Computed values

Formula, Symmetry, System, Method, Net spin on all the C atoms [electrons], Net spin on all the Mn atoms [electrons], Net spin on all the Si atoms [electrons]
4H-SiC, P63mc, "Mn on Si's site, 4H polytype, charge -1, spin 2, on the quasi-cubic site of Si, about Cs symmetry", DD-PBE0 on HSE06 geometries, 0.06, 3.69, 0.25